DFT results

crystal & space group & system & method & result \\
\hline
Ca2SnO4 & Pbam & gap: HSE06, wavelength: 589, thickness: 500 & an independent-particle absorption spectrum (r²SCAN, shifted to HSE06's gap) & Abbe number Vd 40.8 \\
YTc2Si2 & I4/mmm & - & DFT (r2SCAN) & cell volume per atom 17.1 Å^3/atom \\
Zn2NCl & Pna2_1 & - & r²SCAN+rVV10 with independent particles and HSE06's gap, where absorption reaches 1 per μm & optical absorption edge taken at α = 1 μm⁻¹ 3.58 eV \\
AgCu2NbSe4 & P-42m & - & r²SCAN, averaged at 300 K & average effective mass of holes 0.82 m₀ \\
ordered Hg0.5Cd0.5I2 & P-4m2 & - & DFT (r2SCAN) & m*_DOS,e 0.28 m₀; effective electron mass mn* in the direction of lowest mass 0.27 m₀; largest principal value of the conduction-band effective mass tensor 0.34 m₀; interband spacing to the next-higher band at the electron band edge 1.51 eV; hole density-of-states effective mass 2.35 m₀; hole effective mass in the lightest direction 1.06 m₀ \\
TmPtOS2Cl & P-3m1 & - & vdW-DF-cx & mass per unit volume 7.41 g/cm³; energy relative to the most stable decomposition products 12 meV atom⁻¹ \\
CaCu2S2 & P-3m1 & - & DD-r²SCANH with spin-orbit coupling & theoretical electronic band gap 2.59 eV \\
AgGaTeSe & Cc & - & r²SCAN+rVV10 & magnetic moment per atom 0.00 μB/atom \\
Li3Hg3Nb2O4 & P-3m1 & - & DFT (r2SCAN) & ΔEf -1.73 eV atom⁻¹ \\
LaSBr & P21/c & - & DD-r²SCANH with spin-orbit coupling & energy by which the lowest direct gap exceeds the band gap with the DD-r2SCANH functional 0.05 eV \\
KCa4Ta3S12 & I-42d & - & hybrid DFT (HSE06) & theoretical electronic band gap 3.32 eV \\
RaSbO3 & Fm-3m & - & r²SCAN+rVV10 & static k value 50.1 \\